Relaxed structures from a DFT study of these cases:
- the F-F pair (F off-centre on a vacant Mo site) in Mo (Im-3m); 108-site supercell
- F off-centre on a vacant Mo site in Mo (Im-3m); 108-site supercell

They can include metastable forms, forms that only their symmetry keeps from distorting, and reference structures, such as a clean host or a free molecule. Many lattices were held, and may come from another functional. Learned potentials proposed many of the starting structures, and made any amorphous part.

A supercell with F in place of Mo and F in place of Mo (2 F and 106 Mo atoms), relaxed in r2SCAN:
108
Lattice="0 -9.4647 -9.4647 9.4647 -9.4647 0 -9.4647 -9.4647 0" pbc="T T T"
F -2.023 -25.234 -9.459
Mo 0.109 -25.235 -9.46
Mo -0.003 -22.072 -9.464
Mo -6.307 -18.93 -9.462
Mo 9.457 -18.931 -9.463
Mo 0.002 -12.616 -9.463
Mo 3.159 -12.624 -9.464
F -2.71 -23.667 -7.893
Mo 1.553 -23.661 -7.887
Mo -4.724 -20.505 -7.889
Mo -1.548 -20.496 -7.883
Mo 1.579 -20.507 -7.888
Mo 4.728 -20.515 -7.882
Mo -4.734 -17.355 -7.889
Mo -1.579 -17.352 -7.887
Mo 4.735 -17.364 -7.888
Mo 7.871 -17.366 -7.873
Mo -7.891 -17.348 -7.888
Mo 1.572 -17.347 -7.887
Mo -4.738 -14.198 -7.888
Mo -1.587 -14.197 -7.887
Mo 1.549 -14.194 -7.884
Mo 4.623 -14.201 -7.892
Mo -1.579 -11.041 -7.883
Mo 1.575 -11.042 -7.89
Mo -3.103 -22.067 -6.292
Mo -0.003 -22.088 -6.313
Mo -3.152 -18.928 -6.309
Mo 0.012 -18.924 -6.302
Mo 3.166 -18.921 -6.322
Mo 6.314 -18.923 -6.32
Mo -6.305 -15.775 -6.314
Mo -3.153 -15.775 -6.309
Mo 0.002 -15.773 -6.307
Mo 3.159 -15.773 -6.314
Mo 6.326 -15.788 -6.296
Mo -6.309 -12.613 -6.304
Mo -3.15 -12.614 -6.304
Mo 0.01 -12.611 -6.302
Mo 3.173 -12.634 -6.324
Mo -0.008 -9.462 -6.315
Mo 3.154 -9.474 -6.305
Mo -0.003 -6.309 -6.298
Mo -1.589 -20.512 -4.737
Mo 1.559 -20.52 -4.745
Mo -4.745 -17.359 -4.738
Mo -1.581 -17.352 -4.733
Mo 1.578 -17.357 -4.723
Mo 4.741 -17.347 -4.735
Mo -7.886 -14.197 -4.732
Mo -4.737 -14.192 -4.74
Mo -1.579 -14.193 -4.731
Mo 1.575 -14.2 -4.732
Mo 4.74 -14.199 -4.731
Mo 7.917 -14.193 -4.722
Mo 4.742 -11.051 -4.742
Mo -4.748 -11.035 -4.725
Mo -1.589 -11.038 -4.729
Mo 1.581 -11.031 -4.722
Mo -1.581 -7.877 -4.738
Mo 1.566 -7.875 -4.741
Mo -3.144 -18.925 -3.15
Mo 3.151 -18.94 -3.166
Mo -3.185 -15.778 -3.165
Mo -0.008 -15.773 -3.157
Mo 3.157 -15.772 -3.155
Mo -0.008 -12.624 -3.152
Mo 3.154 -12.615 -3.165
Mo 6.313 -12.619 -3.154
Mo -3.143 -9.468 -3.159
Mo 0.016 -9.472 -3.162
Mo -3.154 -6.314 -3.156
Mo 3.154 -6.309 -3.155
Mo -0.01 -18.92 -3.146
Mo -9.452 -12.612 -3.149
Mo -6.298 -12.632 -3.146
Mo -3.151 -12.629 -3.149
Mo 3.173 -9.452 -3.142
Mo 0.004 -6.315 -3.147
Mo -1.629 -17.369 -1.595
Mo 1.559 -17.338 -1.563
Mo -4.729 -14.198 -1.589
Mo -1.593 -14.183 -1.592
Mo 1.574 -14.198 -1.573
Mo 4.731 -14.198 -1.581
Mo 1.566 -11.051 -1.565
Mo -7.887 -11.032 -1.582
Mo -4.724 -11.045 -1.573
Mo -1.581 -11.048 -1.568
Mo 4.72 -11.048 -1.585
Mo 7.884 -11.043 -1.578
Mo -4.742 -7.895 -1.586
Mo -1.583 -7.893 -1.583
Mo 1.577 -7.893 -1.584
Mo 4.735 -7.884 -1.574
Mo -1.579 -4.732 -1.578
Mo 1.572 -4.732 -1.573
Mo -3.139 -12.605 -0.014
Mo 3.16 -12.624 -0.001
Mo -3.154 -9.466 -0.004
Mo 0.004 -9.457 -0.005
Mo 3.154 -9.465 0
Mo 6.28 -9.475 -0.004
Mo -6.282 -6.313 -0.003
Mo -3.146 -6.31 0
Mo 0.006 -6.309 0.001
Mo 3.179 -6.31 0
Mo -3.153 -3.154 0

A supercell with F in place of Mo and F in place of Mo (2 F and 106 Mo atoms), relaxed in r2SCAN:
108
Lattice="0 -9.4647 -9.4647 9.4647 -9.4647 0 -9.4647 -9.4647 0" pbc="T T T"
Mo -0.011 -25.235 -9.461
Mo 3.153 -25.236 -9.462
Mo 3.153 -22.082 -9.462
Mo -6.308 -18.928 -9.461
Mo -0.004 -18.926 -9.459
Mo 3.15 -18.928 -9.457
Mo -3.155 -15.767 -9.463
Mo 0.004 -15.776 -9.461
Mo 3.164 -15.772 -9.46
Mo -3.157 -12.62 -9.455
Mo -0.001 -12.619 -9.462
F -3.118 -21.82 -8.368
F -2.674 -23.926 -7.924
Mo 1.541 -23.664 -7.883
Mo -4.768 -20.463 -7.946
Mo -1.529 -20.477 -7.92
Mo 1.574 -20.508 -7.884
Mo 4.729 -20.51 -7.89
Mo 4.743 -17.372 -7.891
Mo 7.928 -17.394 -7.884
Mo -7.886 -17.35 -7.895
Mo -4.737 -17.341 -7.886
Mo -1.573 -17.345 -7.884
Mo 1.579 -17.349 -7.896
Mo -4.745 -14.196 -7.888
Mo -1.587 -14.197 -7.885
Mo 1.549 -14.197 -7.884
Mo 4.63 -14.246 -7.896
Mo -1.579 -11.049 -7.887
Mo 1.576 -11.043 -7.885
Mo -0.004 -22.083 -6.32
Mo -6.309 -18.925 -6.32
Mo -3.151 -18.909 -6.321
Mo 0.007 -18.92 -6.312
Mo 3.152 -18.925 -6.302
Mo -6.31 -15.773 -6.3
Mo -3.152 -15.771 -6.306
Mo 0.011 -15.777 -6.295
Mo 3.18 -15.763 -6.329
Mo 6.368 -15.818 -6.274
Mo 9.461 -15.775 -6.31
Mo -6.308 -12.617 -6.308
Mo -3.154 -12.621 -6.297
Mo 0.003 -12.619 -6.306
Mo 3.159 -12.624 -6.324
Mo -3.156 -9.475 -6.305
Mo 0.009 -9.473 -6.297
Mo 6.319 -12.57 -6.207
Mo 4.752 -11.054 -4.757
Mo -1.582 -20.509 -4.742
Mo 1.567 -20.521 -4.742
Mo -4.74 -17.356 -4.729
Mo -1.585 -17.353 -4.727
Mo 1.579 -17.365 -4.725
Mo 4.742 -17.356 -4.733
Mo -7.89 -14.196 -4.733
Mo -4.734 -14.2 -4.734
Mo -1.58 -14.199 -4.73
Mo 1.579 -14.195 -4.734
Mo 4.747 -14.193 -4.736
Mo 7.904 -14.188 -4.726
Mo -4.742 -11.043 -4.732
Mo -1.581 -11.046 -4.73
Mo 1.583 -11.038 -4.723
Mo -1.581 -7.889 -4.734
Mo 1.564 -7.873 -4.75
Mo -3.146 -18.932 -3.157
Mo 0.015 -18.919 -3.16
Mo -3.158 -15.774 -3.152
Mo 3.146 -15.778 -3.161
Mo -6.31 -12.621 -3.152
Mo -0.005 -12.62 -3.155
Mo 3.156 -12.622 -3.157
Mo -3.147 -9.467 -3.156
Mo 3.148 -9.452 -3.157
Mo -3.157 -6.309 -3.153
Mo 0.01 -6.317 -3.152
Mo -6.3 -15.76 -3.144
Mo -0.01 -15.763 -3.144
Mo -3.159 -12.618 -3.118
Mo 6.306 -12.62 -3.126
Mo -6.292 -9.479 -3.142
Mo -0.005 -9.478 -3.14
Mo -0.001 -3.151 -3.15
Mo -1.583 -17.356 -1.574
Mo 1.562 -17.339 -1.572
Mo -4.722 -14.198 -1.574
Mo -1.556 -14.196 -1.586
Mo 1.578 -14.196 -1.572
Mo 4.728 -14.198 -1.58
Mo 1.567 -11.054 -1.568
Mo -7.89 -11.035 -1.587
Mo -4.733 -11.041 -1.573
Mo -1.581 -11.046 -1.567
Mo 4.718 -11.04 -1.588
Mo 7.884 -11.041 -1.582
Mo -4.745 -7.878 -1.587
Mo -1.576 -7.881 -1.584
Mo 1.583 -7.897 -1.593
Mo 4.735 -7.897 -1.584
Mo -1.581 -4.733 -1.577
Mo 1.572 -4.736 -1.577
Mo -3.122 -15.805 -0.048
Mo -6.316 -12.629 -0.017
Mo 0.009 -12.621 -0.021
Mo -9.458 -9.471 -0.002
Mo 6.307 -9.472 -0.004
Mo -3.158 -9.423 -0.041

A supercell with F in place of Mo and F in place of Mo (2 F and 106 Mo atoms), relaxed in r2SCAN:
108
Lattice="0 -9.4647 -9.4647 9.4647 -9.4647 0 -9.4647 -9.4647 0" pbc="T T T"
Mo -0.011 -25.23 -9.457
Mo -0.005 -22.088 -9.458
Mo 3.153 -22.084 -9.462
Mo 6.307 -22.082 -9.462
Mo -9.46 -18.929 -9.463
Mo -6.307 -18.939 -9.458
Mo -3.156 -18.928 -9.463
Mo 3.155 -18.929 -9.461
Mo 3.16 -15.764 -9.46
F -2.866 -23.713 -7.887
Mo 1.547 -23.657 -7.887
Mo -1.553 -20.509 -7.887
Mo 1.573 -20.508 -7.887
Mo 4.73 -20.496 -7.887
Mo -4.729 -20.4 -7.887
Mo -1.58 -17.352 -7.887
Mo -7.89 -17.343 -7.887
Mo -4.733 -17.326 -7.887
Mo 1.58 -17.35 -7.887
Mo 4.72 -17.329 -7.887
Mo 7.907 -17.35 -7.887
Mo -4.741 -14.188 -7.887
Mo -1.586 -14.194 -7.887
Mo 1.549 -14.228 -7.887
F 4.617 -13.073 -7.887
Mo 1.578 -11.052 -7.887
Mo -1.579 -11.034 -7.887
Mo -0.011 -25.23 -6.318
Mo -0.005 -22.088 -6.317
Mo 3.153 -22.084 -6.312
Mo -3.156 -18.928 -6.311
Mo 0.005 -18.927 -6.31
Mo 3.155 -18.929 -6.314
Mo -6.315 -15.775 -6.31
Mo -3.156 -15.775 -6.31
Mo -0.005 -15.779 -6.306
Mo 3.16 -15.764 -6.314
Mo 6.325 -15.778 -6.29
Mo 3.117 -12.669 -6.272
Mo -3.158 -12.617 -6.313
Mo -0.007 -12.615 -6.308
Mo -3.156 -9.467 -6.308
Mo 0.004 -9.464 -6.311
Mo 3.158 -9.475 -6.316
Mo 6.388 -12.639 -6.231
Mo -1.59 -20.525 -4.744
Mo 1.56 -20.504 -4.736
Mo -4.742 -17.361 -4.728
Mo -1.569 -17.36 -4.72
Mo 1.594 -17.347 -4.734
Mo 4.744 -17.342 -4.745
Mo -7.896 -14.195 -4.736
Mo -4.735 -14.196 -4.739
Mo -1.576 -14.194 -4.732
Mo 1.582 -14.193 -4.737
Mo 4.727 -14.221 -4.706
Mo 7.905 -14.193 -4.724
Mo 4.751 -11.068 -4.742
Mo -4.741 -11.034 -4.727
Mo -1.574 -11.028 -4.727
Mo 1.589 -11.044 -4.73
Mo -1.595 -7.865 -4.75
Mo 1.555 -7.883 -4.734
Mo 0.002 -18.928 -3.153
Mo -6.314 -15.774 -3.162
Mo -3.155 -15.779 -3.167
Mo 0.002 -15.782 -3.157
Mo -6.312 -12.621 -3.163
Mo -3.156 -12.616 -3.177
Mo 0.004 -12.624 -3.16
Mo -6.305 -9.464 -3.155
Mo -3.153 -9.464 -3.156
Mo 0.002 -9.464 -3.156
Mo 3.159 -9.464 -3.155
Mo 6.311 -9.464 -3.154
Mo 0.002 -6.317 -3.153
Mo 3.151 -15.774 -3.148
Mo 3.152 -12.621 -3.146
Mo 6.308 -12.616 -3.133
Mo -3.155 -6.314 -3.143
Mo 0.004 -3.159 -3.149
Mo -1.595 -17.33 -1.56
Mo 1.555 -17.348 -1.576
Mo -4.737 -14.221 -1.604
Mo -1.56 -14.193 -1.585
Mo 1.569 -14.195 -1.574
Mo 4.729 -14.196 -1.571
Mo -4.714 -11.068 -1.568
Mo -1.59 -11.061 -1.566
Mo -7.875 -11.044 -1.58
Mo 1.56 -11.04 -1.574
Mo 4.723 -11.034 -1.582
Mo 7.89 -11.028 -1.583
Mo -4.742 -7.896 -1.581
Mo -1.569 -7.895 -1.589
Mo 1.594 -7.882 -1.576
Mo 4.744 -7.877 -1.565
Mo -1.576 -4.729 -1.578
Mo 1.582 -4.728 -1.572
Mo -3.077 -12.639 -0.079
Mo -3.14 -15.778 -0.019
Mo 3.15 -15.775 0
Mo 0.005 -9.462 0.001
Mo 6.309 -9.467 -0.002
Mo -3.156 -6.31 0
Mo -0.005 -6.314 -0.004
Mo -0.007 -3.151 -0.001
Mo 3.117 -3.204 -0.038

A supercell with F in place of Mo and F in place of Mo (2 F and 106 Mo atoms), relaxed in r2SCAN:
108
Lattice="0 -9.4647 -9.4647 9.4647 -9.4647 0 -9.4647 -9.4647 0" pbc="T T T"
Mo -0.015 -25.236 -9.456
Mo 3.156 -22.088 -9.463
Mo -6.307 -18.944 -9.456
Mo 3.153 -18.932 -9.463
Mo -6.312 -15.777 -9.462
Mo -3.159 -15.774 -9.463
Mo -0.003 -15.776 -9.463
Mo 3.148 -15.781 -9.462
Mo -3.158 -12.622 -9.46
Mo 1.535 -23.661 -7.887
F -2.725 -23.435 -7.887
F -4.506 -21.655 -7.887
Mo 1.58 -20.515 -7.887
Mo 4.731 -20.52 -7.887
Mo -1.516 -20.446 -7.887
Mo -7.89 -17.354 -7.887
Mo -4.732 -17.394 -7.887
Mo 1.575 -17.355 -7.887
Mo 4.732 -17.384 -7.887
Mo -1.585 -17.35 -7.887
Mo 7.892 -17.344 -7.887
Mo 4.597 -14.332 -7.887
Mo -4.745 -14.21 -7.887
Mo -1.59 -14.199 -7.887
Mo 1.545 -14.198 -7.887
Mo -1.577 -11.042 -7.887
Mo 1.585 -11.038 -7.887
Mo 0.005 -22.086 -6.304
Mo -3.157 -18.924 -6.304
Mo 0.01 -18.919 -6.301
Mo 3.153 -18.932 -6.312
Mo -6.312 -15.777 -6.312
Mo -3.159 -15.774 -6.312
Mo -0.003 -15.776 -6.312
Mo 3.148 -15.781 -6.312
Mo 6.326 -15.81 -6.275
Mo 9.45 -15.772 -6.318
Mo -6.309 -12.624 -6.312
Mo -3.158 -12.622 -6.315
Mo -0.01 -12.622 -6.31
Mo 3.119 -12.603 -6.275
Mo -3.157 -9.475 -6.31
Mo -0.003 -9.467 -6.31
Mo 3.158 -9.479 -6.318
Mo -3.06 -21.989 -6.191
Mo 1.573 -7.892 -4.758
Mo -1.576 -20.506 -4.727
Mo 1.565 -20.522 -4.738
Mo -4.746 -17.36 -4.73
Mo -1.592 -17.364 -4.738
Mo 1.572 -17.357 -4.705
Mo 4.747 -17.343 -4.742
Mo -7.895 -14.211 -4.73
Mo -4.735 -14.2 -4.736
Mo -1.572 -14.206 -4.732
Mo 1.586 -14.182 -4.742
Mo 4.738 -14.192 -4.73
Mo 7.902 -14.188 -4.724
Mo -4.741 -11.037 -4.732
Mo -1.576 -11.041 -4.73
Mo 1.589 -11.036 -4.732
Mo 4.742 -11.027 -4.724
Mo -1.571 -7.876 -4.732
Mo 3.156 -18.927 -3.158
Mo -6.307 -15.772 -3.156
Mo -3.161 -15.77 -3.166
Mo 0.002 -15.773 -3.158
Mo 3.158 -15.772 -3.154
Mo -6.305 -12.626 -3.166
Mo -3.152 -12.617 -3.179
Mo 0.008 -12.608 -3.165
Mo -3.144 -9.457 -3.165
Mo 0.01 -9.455 -3.16
Mo 3.156 -9.462 -3.152
Mo 0.002 -6.308 -3.152
Mo -3.144 -18.922 -3.145
Mo 0.01 -18.92 -3.15
Mo -9.457 -12.608 -3.145
Mo 3.159 -12.626 -3.144
Mo 6.313 -12.617 -3.131
Mo -3.161 -6.305 -3.144
Mo 1.573 -17.357 -1.551
Mo -1.571 -17.34 -1.577
Mo -4.727 -14.192 -1.579
Mo -1.562 -14.188 -1.586
Mo 1.57 -14.211 -1.58
Mo 4.73 -14.2 -1.573
Mo 1.565 -11.057 -1.572
Mo -7.876 -11.036 -1.577
Mo -4.723 -11.027 -1.586
Mo -1.576 -11.041 -1.582
Mo 4.723 -11.037 -1.578
Mo 7.889 -11.041 -1.58
Mo -4.746 -7.895 -1.58
Mo -1.592 -7.899 -1.572
Mo 1.572 -7.893 -1.605
Mo 4.747 -7.878 -1.568
Mo -1.572 -4.741 -1.578
Mo 1.586 -4.718 -1.568
Mo -3.06 -12.524 -0.119
Mo -3.138 -15.81 -0.034
Mo -6.346 -12.603 -0.034
Mo 0.005 -12.621 -0.006
Mo -3.157 -9.46 -0.006
Mo 0.01 -9.454 -0.009
Mo 6.308 -9.475 0
Mo -0.01 -3.157 0
Mo -0.003 -0.003 0
